## Pt-Ag compound PtAg8 (I4/mmm, tetragonal)
DFT (LDA) results
E_form: -0.01 eV per atom